DFT results

Task: estimate the r²SCAN+rVV10 result for Co1 Se8 Sn3 (space group #164).
Answer: net magnetization 0.0 μB/atom

Task: estimate the r²SCAN+rVV10 result for K1 Nb1 O8 V2 (space group #12).
Answer: net magnetization 0.0 μB/atom

Task: estimate the DFT (r2SCAN) result for CsTlCd2Cl6 (space group P-6m2).
Answer: net magnetization 0.0 μB/atom

Q: What does DFT (r2SCAN) give for Fe1 Pd2 Te1 (space group #139)?
A: The net magnetization is 0.0 μB/atom.

Task: estimate the r²SCAN+rVV10 result for NaGeBr3 (space group Cc).
Answer: net magnetization 0.0 μB/atom

Task: estimate the DFT (r2SCAN) result for Cl2 Cu1 Mg2 O2 (space group #139).
Answer: net magnetization 0.0 μB/atom

Task: estimate the DFT (r2SCAN) result for Cs1 F6 Lu1 Tl2 (space group #146).
Answer: net magnetization 0.0 μB/atom

Q: What does DFT (r2SCAN) give for As3 Rh4 Te5 (space group #146)?
A: The net magnetization is 0.0 μB/atom.